First-principles data

* ScCu2 (Imma, orthorhombic): r2SCAN density 6.22 g/cm³, energy above competing phases 20 meV/atom, cohesive energy 4.16 eV/atom, states at Fermi level 0.69 per eV per atom